Computed values

crystal	symmetry	case	functional	remark	highest optical phonon frequency at Γ [1/cm]
TeS2	R-3m	-2% biaxial strain in the (0001) plane	DFT (LDA)	without LO-TO splitting	312
Ga4As2BiP	I-4	(110)-plane biaxial strain: +1.6%	DFT-PBEsol	without LO-TO splitting	319
Ga3ScZn2O8	R-3m	lattice fixed to that of Zn2AlGa3O8	DFT-r2SCAN	without LO-TO splitting	744
ordered Ta0.5Nb0.5Pd	P4/mmm	-	DFT-r2SCAN	without LO-TO splitting	224
Al6AgCuW4	C2/m	-	DFT-r2SCAN	without LO-TO splitting	374
L12 GaFe3	Pm-3m	(001)-plane biaxial strain: -1%	vdW-DF2	without LO-TO splitting	263
Sn2TaSe4Te2	P3m1	-	r2SCAN+D3(BJ)	without LO-TO splitting	258
RhV2	Fd-3m	lattice fixed to that of Fe2Rh	DFT-PBEsol	without LO-TO splitting	553
Zn3CdBe3Se7	R3m	-	PET-OMAD-S (machine-learned potential)	without LO-TO splitting	540
InMn2Hf3	Cmmm	-	DFT-PBEsol	without LO-TO splitting	231
AlSc3O	Pmmm	-	MACE-MPA-0 (machine-learned potential)	without LO-TO splitting	436
BiCs2OF5	I4mm	-	DFT-PBEsol	without LO-TO splitting	671
GaAl4N5	R3m	-	DFT-PBEsol	without LO-TO splitting	838
GaPt2CaSr	Imm2	-	DFT-HSE06	without LO-TO splitting	212
CdZn2W3Ge6	Fmmm	-	PET-OMAD-S (machine-learned potential)	without LO-TO splitting	226
Nb2GaAl3	R-3m	at 9 GPa	DFT-HSE06	without LO-TO splitting	582
SnPb5Te6	C2/m	-	DFT-r2SCAN	without LO-TO splitting	107
SnInRu2	P4/mmm	-	DFT-PBEsol	without LO-TO splitting	230
AgPdY2	P4/mmm	-	MACE-MPA-0 (machine-learned potential)	without LO-TO splitting	135
SnAgLi2	F-43m	-	HISS	without LO-TO splitting	336
YInSc2N4	P2/m	-	DFT-PBEsol	without LO-TO splitting	610
FeSeS	Pmn21	-	SOGGA	without LO-TO splitting	435
Bi3AgS6	P-1	-	DFT-PBEsol	without LO-TO splitting	332
Ge2Si	I4/mcm	-	DFT-HSE06	without LO-TO splitting	243